Computed values

Formula & Symmetry & Case & Method & Remark & Result \\
\hline
rutile TiO2 & P42/mnm & Mg on Ti's site next to Mg on Ti's site, charge -1, spin 1/2, about C1 symmetry, nucleus: O with 3 Ti at 1.91 to 2.05 Å, 2.94 Å from the atom with the most spin & HSE & this charge is never the stable one & ¹⁷O isotropic hyperfine coupling constant -3.48 MHz; axial component of the ¹⁷O hyperfine tensor, (A∥ − A_iso)/2 -4.48 MHz; ¹⁷O quadrupolar coupling constant C_Q 1.99 MHz; asymmetry parameter of the electric-field-gradient (EFG) tensor 0.65; atomic spin population (Voronoi partitioning) 0.024 electrons; PAW-sphere s spin population of the atom 0.001 electrons \\
cubic RuSi (ruthenium monosilicide) & #221 & vacancy-mediated cobalt diffusion, on Si's site, paired with a vacancy of Si, rich limits set by the pure elements or spontaneous vacancies, ignoring other compounds & PBEsol on r2SCAN geometries & the same calculation in r2SCAN missed its lab check; a structure wasn't relaxed in its final electronic state; may not be converged with the cell's size; diffusion in real samples may be far faster & E_a for diffusion, equilibrium c_v, Ru-rich 3.26 eV; E_a for diffusion, equilibrium c_v, Si-rich 4.18 eV \\
rutile SnO2 & P42/mnm & Sc on Sn's site, charge +1, spin 1, about C2v symmetry, nucleus: Sn with 6 O at 2.01 to 2.18 Å, 2.18 Å from the atom with the most spin, mean of 2 alike & r2SCAN on HSE06 geometries & - & atomic spin population (Voronoi partitioning) -0.007 electrons \\
tetragonal MoSi₂(110) ∥ α-quartz SiO₂(0001) (O-terminated) coincidence interface with P on an Si site & - & most stable site, one solute atom per 1.59 nm², matched at 9:7 surface cells, rotated by 19°, SiO2 strained by 4.4% and 4% & r²SCAN & an idealized interface, with no sites tried inside the SiO2; the partner has distorted & shortest P-Mo distance from the solute 2.45 Å; shortest P-Si distance from the solute 2.64 Å; shortest P-O distance from the solute 3.22 Å; Q_Bader(P solute) -0.79 e; Voronoi volume of the P solute 18.3 Å^3 \\
cubic BN (boron nitride) & #216 & complex of a magnesium dopant on a boron site and an oxygen dopant on a nitrogen site (MgB–ON), charge 0 & r²SCAN & such values missed their lab check, which had only other elements & B 1s core-electron binding energy shift ΔCEBE referenced to defect-free bulk (initial-state model, mean of 3 atoms at a distance of 2.0 Å from the defect centre) 1.02 eV \\
gas-phase ion-pair formation e⁻ + B(NH2)(NHtBu)2 → B(NHtBu)2⁺ + NH2⁻ + e⁻ & - & - & B2GP-PLYP-D3(BJ)//ωB97X-D3(BJ) & not checked against measurements & thermodynamic threshold energy at 0 K 9.21 eV \\
hexagonal lanthanum(III) oxide & - & complex of a silicon dopant on a lanthanum site and a zirconium dopant on a lanthanum site (SiLa–ZrLa), charge +2, atom: O with 1 Si at 1.68 Å, 1 Zr at 2.20 Å and 2 La at 2.54 Å, 1.7 Å from the defect & r²SCAN & - & QTAIM atomic charge of O in the ground state -1.54 e; Δq_Bader(O) relative to the pristine bulk -0.18 e \\
rocksalt magnesia & - & complex of a lithium dopant on a magnesium site and a nitrogen dopant on an oxygen site (LiMg–NO), charge 0, spin 1, about C2v symmetry, nucleus: O with 6 Mg at 2.09 to 2.13 Å, 2.96 Å from the atom with the most spin, mean of 4 alike & r2SCAN on HSE06 geometries & in a test radical the isotropic part was over 25% off the all-electron value & ¹⁷O isotropic hyperfine coupling constant -2.99 MHz; axial component of the ¹⁷O hyperfine tensor, (A∥ − A_iso)/2 -3.21 MHz \\
the reaction Co(iPr-amd)2* → Co(CH3CH(CH3)NC(CH3)NC(CH3)CH3)(iPr-amd)* + H* on Co/Si-terminated CoSi(100) precovered with 0.6 iPr-amd per nm² & - & 1.56 nm² cell, iPr-amd: N,N'-diisopropylacetamidinate & RPBE//rev-vdW-DF2 & an adsorbed state may be short-lived; DFT didn't follow the whole path; may be bound too weakly, as this method favours another spin; the reactant is unbound in this method, so this means little & barrier height from the adsorbed reactant to the transition state 1.76 eV \\
amorphous HfO₂ surface at a coverage of 6.7 OH per nm² & - & Cl atom (bonded to Ge; accepting an H bond from O; one of 3 alike) of intact adsorbed GeCl4, coverage 0.84 per nm² & PBEsol ΔSCF on r2SCAN+rVV10 geometries & its lab check passed, but had no case like this; one small patch, and a learned potential made the glass; at best metastable, as a reacted form is lower & Cl 2p3/2 core ionization energy (relative to the vacuum level of the surface with no adsorbate, calibrated using one experimental peak) 203.02 eV \\
cubic Co (cobalt metal) & #225 & in shear on (111) along [1-10], other stresses relaxed & GGA-PBEsol & - & minimum phonon frequency over q-points commensurate with a small supercell at a shear strain of 12.2% (excluding acoustic modes at Γ, imaginary given as negative) 2.99 THz \\
gas-phase reaction Al(CH₃)(OH)₂ + H₂O → Al(OH)₃ + CH₄ & - & - & transition-state theory with Eckart tunneling on r2SCAN-D4//ωB97X-D3(BJ) & the same calculation in ωB97M-V missed its lab check on rates & log10 of the high-pressure-limit rate constant (cm³ molecule⁻¹ s⁻¹) at 100 °C -11.1; log10 of the high-pressure-limit rate constant (cm³ molecule⁻¹ s⁻¹) at 200 °C -11.6; log10 of the high-pressure-limit rate constant (cm³ molecule⁻¹ s⁻¹) at 300 °C -11.9; log10 of the high-pressure-limit rate constant (cm³ molecule⁻¹ s⁻¹) at 400 °C -12.0 \\